compound & space group & system & functional & strain along the (0001) plane normal [%] \\
\hline
O1-NiO2 & P-3m1 & +1% biaxial strain in the (0001) plane & PBE+D3(BJ) & -0.974 \\
Bi$_{3}$SbTe$_{6}$ & R3m, rhombohedral & (0001) biaxial strain, ε = +2% & PBE+D3(BJ) & -2.168 \\